DFT results

magnesium scandium oxide (Mg2Sc6O) in Fm-3m, (001) in-plane biaxial strain of -1.2% by BEEF-vdW => D(E) averaged from about 0.2 eV below to about 0.2 eV above E_F 1.077 states/eV per atom, ΔE vs. the undeformed cell 2.069 meV atom⁻¹, average in-plane stress (tensile positive) -1.309 GPa
fluorite-type PtSn2, (111) in-plane biaxial strain of +0.75% by r²SCAN => D(E) averaged from about 0.2 eV below to about 0.2 eV above E_F 0.319 states/eV per atom, ⟨v_F⟩ 9.263 10⁵ m/s, ΔE vs. the undeformed cell 0.998 meV atom⁻¹, average in-plane stress (tensile positive) 0.982 GPa
intermetallic RhIn2 in Fm-3m by GGA-PBEsol => D(E) averaged from about 0.2 eV below to about 0.2 eV above E_F 0.514 states/eV per atom, ⟨v_F⟩ 8.492 10⁵ m/s, shear modulus (VRH average) 31.54 GPa, E_VRH 86.26 GPa, second-order elastic constant C11 150.0 GPa, second-order elastic constant C12 87.55 GPa
intermetallic ZrTiIr in Imma, (001) in-plane biaxial strain of +1% by GGA-PBEsol => D(E) averaged from about 0.2 eV below to about 0.2 eV above E_F 0.798 states/eV per atom, ΔE vs. the undeformed cell 2.575 meV atom⁻¹, average in-plane stress (tensile positive) 2.521 GPa
intermetallic Mg3Y4Ga in P4/mmm by HSE => D(E) averaged from about 0.2 eV below to about 0.2 eV above E_F 0.609 states/eV per atom
intermetallic TaCd in Cmme by r²SCAN+rVV10 => D(E) averaged from about 0.2 eV below to about 0.2 eV above E_F 0.448 states/eV per atom, ⟨v_F⟩ 5.508 10⁵ m/s
intermetallic TiV2Co in Immm by HSE => D(E) averaged from about 0.2 eV below to about 0.2 eV above E_F 0.478 states/eV per atom, ⟨v_F⟩ 4.591 10⁵ m/s
Fe3As in Pm-3n by SOGGA => D(E) averaged from about 0.2 eV below to about 0.2 eV above E_F 0.667 states/eV per atom, spin polarization near E_F -32.79 %, shear modulus (VRH average) 93.14 GPa, E_VRH 242.1 GPa, largest local spin magnetic moment μ_spin 2.225 μB, energy relative to the Pm-3m phase -82.59 meV atom⁻¹
yttrium iron iridium silicide (YFeIrSi2) in I-4m2 by r²SCAN => D(E) averaged from about 0.2 eV below to about 0.2 eV above E_F 0.408 states/eV per atom
intermetallic TiTaNb in P3m1 by LDA => D(E) averaged from about 0.2 eV below to about 0.2 eV above E_F 1.499 states/eV per atom, ⟨v_F⟩ 2.832 10⁵ m/s
V3Al in Pm-3n, +1.5% biaxial strain in the (001) plane, other dimensions held by r²SCAN => D(E) averaged from about 0.2 eV below to about 0.2 eV above E_F 1.778 states/eV per atom, ΔE vs. the undeformed cell 5.855 meV atom⁻¹, average in-plane stress (tensile positive) 4.501 GPa
bismuth gallium arsenide (BiGaAs2) in R3m by mBEEF => D(E) averaged from about 0.2 eV below to about 0.2 eV above E_F 0.254 states/eV per atom, ⟨v_F⟩ 5.029 10⁵ m/s